Computed values

monoclinic ordered CoGe₀.₅Si₀.₅ (P2₁, #4), uniaxially strained by -1.2% along [001] | DFT-PBEsol | volume 11.2 Å³/atom
beta-YPS, uniaxially strained by +1% along [001] | DFT-r2SCAN | longest distance from O to its first shell of neighbours 1.636 Å | mean transverse strain -0.331 %
CdHg4S5 (I-4m2), +1.5% uniaxial strain along [110] | PET-OMat-S (machine-learned potential) | energy relative to the unstrained cell 0.562 meV/atom | uniaxial stress, positive in tension 0.432 GPa
rhombohedral ordered AlP₀.₅As₀.₅ (R3m, #160) | PBE0@PBE | computed smallest direct gap 3.649 eV